Formula & Symmetry & System & Method & Result \\
\hline
Sc$_{3}$Ni$_{2}$PdGa$_{3}$ & P$\bar{6}$2m, hexagonal & - & r²SCAN & unscreened plasma energy of free electrons 3.93 eV; least unscreened plasma energy over polarisations 2.99 eV; lowest plasmon 13.05 eV; sunlight absorbed by an opaque piece 45 %; daylight through a 10 nm film 18 %; width of hyperbolic range 0.00 eV \\
Hf2BiSb & P4mm & - & r²SCAN & permittivity at 633 nm (ε1) 5.8; permittivity at 633 nm (ε2) 18 \\
LaGaSn$_{2}$ & P4/mmm, tetragonal & - & r²SCAN & plasma frequency 5.52 eV; rms Fermi velocity 8.83 ×10⁵ m/s; resistivity times mean free path 15.1 ×10⁻¹⁶ Ω m²; lowest plasma frequency 4.48 eV; highest plasma frequency 5.97 eV; resistivity times mean free path along best axis 13.3 ×10⁻¹⁶ Ω m² \\
Y$_{2}$SnI$_{2}$ & P$\bar{3}$m1, trigonal & - & r2SCAN+rVV10 & energy above hull 0.0 meV/atom; cohesive energy 4.33 eV/atom; density 5.19 g/cm³; formation energy with spin-orbit coupling -1.311 eV/atom \\
LaZrIr$_{2}$Zn & I$\bar{4}$m2, tetragonal & - & r²SCAN & permittivity at 633 nm (ε1) 9.3; permittivity at 633 nm (ε2) 25 \\
SrCo$_{3}$O(PO$_{4}$)$_{3}$ & P2$_{1}$/m, monoclinic & - & HSE & sizes of the largest moments within atomic spheres (Co) 3.05 μB; sizes of the largest moments within atomic spheres (O) 0.19 μB \\
MgPd$_{2}$As & Pnma, orthorhombic & - & r²SCAN & elastic constant (C11) 134 GPa; elastic constant (C12) 91.9 GPa; elastic constant (C13) 90.9 GPa; elastic constant (C22) 226 GPa; elastic constant (C23) 97.4 GPa; elastic constant (C33) 146 GPa \\
PtSbP & P2$_{1}$/c, monoclinic & - & r²SCAN & states at the Fermi level per eV per atom of its element (Pt 5d) 0.053; states at the Fermi level per eV per atom of its element (Sb 5s) 0.018; states at the Fermi level per eV per atom of its element (Sb 5p) 0.068; states at the Fermi level per eV per atom of its element (P 3p) 0.070 \\
LaSb2O6 & P-31m & 121Sb Mössbauer spectrum & r²SCAN & isomer shift against InSb (Sb) 2.70 mm/s; quadrupole coupling (Sb) -2.00 mm/s; field gradient Vzz (Sb) 4.56 ×10²¹ V/m²; field gradient's asymmetry (Sb) 0.00 \\
Ti$_{4}$MoN$_{4}$ & I4/m, tetragonal & - & r²SCAN & mean Bader charge (Ti) 1.69 e; mean Bader charge (Mo) 0.45 e; mean Bader charge (N) -1.80 e \\
SrBiO$_{2}$Br & Cmcm, orthorhombic & - & r²SCAN & mean Bader basin volume (Sr) 18.3 Å³; mean Bader basin volume (Bi) 21.5 Å³; mean Bader basin volume (O) 14.7 Å³; mean Bader basin volume (Br) 37.2 Å³ \\
C$_{11}$H$_{12}$Cl$_{2}$N$_{6}$O & P$\bar{1}$, triclinic & - & r2SCAN+rVV10 & electrons per atom (filled shells, N 2p) 3.8; band centre from the valence band top (filled shells, N 2p) -4.70 eV; electrons per atom (filled shells, Cl 3p) 5.0; band centre from the valence band top (filled shells, Cl 3p) -3.31 eV \\
RbAuSe & Pmma & - & r2SCAN+rVV10 & mean electron effective mass 0.33 electron masses \\
Sc$_{2}$Pd$_{7}$Au$_{3}$ & Fmmm, orthorhombic & - & r²SCAN & plasma frequency 3.65 eV; rms Fermi velocity 5.24 ×10⁵ m/s; resistivity times mean free path 20.5 ×10⁻¹⁶ Ω m²; lowest plasma frequency 2.67 eV; highest plasma frequency 4.11 eV; resistivity times mean free path along best axis 16.2 ×10⁻¹⁶ Ω m² \\
C$_{11}$H$_{9}$AgCl$_{4}$N$_{2}$O$_{2}$ & P2$_{1}$, monoclinic & - & r2SCAN+rVV10 & nearest neighbours (C–H) 1.09 Å; nearest neighbours (C–O) 1.24 Å; nearest neighbours (C–N) 1.35 Å; nearest neighbours (C–C) 1.39 Å; nearest neighbours (C–Cl) 1.71 Å; nearest neighbours (Ag–C) 2.06 Å \\
FeNi$_{3}$ & R$\bar{3}$m, rhombohedral & - & r²SCAN & plasma frequency 6.77 eV; rms Fermi velocity 4.79 ×10⁵ m/s; resistivity times mean free path 6.38 ×10⁻¹⁶ Ω m²; lowest plasma frequency 5.72 eV; highest plasma frequency 7.24 eV; resistivity times mean free path along best axis 5.21 ×10⁻¹⁶ Ω m² \\